Compound; Symmetry; System; Method; Result
Al5NiCo4; #123; -; DFT-HSE06; calculated VBM–CBM gap 0.0 eV
Y2AsBi; P4/mmm; on the lattice of Y2AsSb; MS-B86bl; calculated VBM–CBM gap 0.0 eV
WSBr4; #2; at the lattice parameters of WSCl4; rev-vdW-DF2; "threshold energy for strong absorption (10 per micrometer) 1.272 eV; reflectance at 589 nm 34.35 %; index of refraction n for 589 nm light 3.162; extinction coefficient at 589 nm 1.395; index of refraction n for 193 nm light 1.723; extinction coefficient at 193 nm 1.107"
SnTl3Ag2Zr2; #69; -; DFT-HSE06; volume per atom 22 Å3/atom